{"compound": "Hf₅In₂", "space_group": "C2/m, no. 12", "method": "GGA-PBEsol", "heat of formation [eV per atom]": -0.14}
{"compound": "TiAlTa₂C₄", "space_group": "P2/m, no. 10", "system": "neutral Ta-on-Ti antisite (TaTi), 32-atom host supercell, chemical potentials taken from the elemental phases", "method": "r2SCAN-L", "remark": "doubtful: it includes the strain energy of another functional's geometry", "E_f [eV]": 0.72}
{"compound": "InCrS₃", "space_group": "Cmc2₁, no. 36", "system": "two-dimensional (2D) nanosheet, thickness 1 layer", "method": "r2SCAN meta-GGA", "net spin moment [Bohr magnetons per atom]": 0.60}
{"compound": "LaTa₂N₄", "space_group": "Cmcm, no. 63", "system": "Hf on the La site (HfLa), 1 out of 6", "method": "HSE06 hybrid DFT", "density of states within about 0.4 eV of the Fermi energy [states/eV per atom]": 0.140}